Calculated properties

## TiVC2 (R-3m), (10-14) surface, sites: 1
RPA, on RPBE's structures results
ΔE_H* (RPA): 0.00 eV
ΔE_N* (RPA): 0.47 eV
ΔΔE_ads(H − N) at the RPA level: -0.47 eV

## L10 NiPt (P4/mmm), (101)-oriented surface
RPA, on RPBE's structures results
ΔE_H* (RPA): -0.50 eV

## anti-CdI2-type Ta₂C, (0001)-oriented surface, sites: 1
RPA, on RPBE's structures results
ΔE_H* (RPA): -1.26 eV

## Bi3GaO6 (Cmc21), (110) surface, sites: 1
RPA, on RPBE's structures results
ΔE_H* (RPA): 0.28 eV

## tetragonal NbSiAs (P4/nmm), (001)-oriented surface, sites: 1
RPA, on RPBE's structures results
ΔE_H* (RPA): 0.08 eV

## orthorhombic Ni₅Al₃ (Cmmm), (221)-oriented surface
RPA, on RPBE's structures results
ΔE_H* (RPA): -0.81 eV
CO adsorption energy (RPA): -1.40 eV
adsorption energy difference (H minus CO) in the random phase approximation: 0.59 eV

## FeB-type TiSi (Pnma), (210) surface, sites: 1
RPA, on RPBE's structures results
ΔE_H* (RPA): -0.13 eV

## tetragonal MoB, (001)-oriented surface, sites: 1
RPA, on RPBE's structures results
ΔE_H* (RPA): -0.16 eV

## LiRh (P-6m2), (0001) surface
RPA, on RPBE's structures results
ΔE_H* (RPA): -0.46 eV

## orthorhombic LiRh₂Zn₃ (Cmmm), (010)-oriented surface
RPA, on RPBE's structures results
ΔE_H* (RPA): -0.58 eV
CO adsorption energy (RPA): -1.30 eV
adsorption energy difference (H minus CO) in the random phase approximation: 0.72 eV

## WC-type ZrTe, (112̄0)-oriented surface, sites: 1
RPA, on RPBE's structures results
ΔE_H* (RPA): -0.49 eV

## tetragonal ZrFe₂Si₂ (I4/mmm), (001)-oriented surface, sites: 1
RPA, on RPBE's structures results
remark: relaxed again to a c axis 11% shorter than its try's
ΔE_H* (RPA): -0.23 eV

## Y4Pt3Ga (Pmm2), (001) surface
RPA, on RPBE's structures results
ΔE_H* (RPA): -0.46 eV
CO adsorption energy (RPA): -0.78 eV
adsorption energy difference (H minus CO) in the random phase approximation: 0.33 eV

## tetragonal Pd₃Cu₃Ga₂ (P4̄m2), (112)-oriented surface, sites: 1
RPA, on RPBE's structures results
ΔE_H* (RPA): -0.37 eV

## orthorhombic HfGe (Pnma), (001)-oriented surface, sites: 1
RPA, on RPBE's structures results
ΔE_H* (RPA): 0.08 eV

## cubic DyZrPd₆ (Fm3̄m), (111)-oriented surface, sites: 2
RPA, on RPBE's structures results
ΔE_H* (RPA): -0.81 eV
CO adsorption energy (RPA): -1.18 eV
adsorption energy difference (H minus CO) in the random phase approximation: 0.36 eV